First-principles data

MgZr₅N₆ (C2/m) (wavelength: 633, thickness: 10) was studied in r2SCAN meta-GGA, where its redness a* equals -9, its yellowness b* equals 52, its chroma C* equals 53, its share of sunlight that a flat surface absorbs equals 30 %, its transmittance of daylight through a film 10 nm thick equals 70 % and its width of the hyperbolic range of photon energy equals 0.00 eV.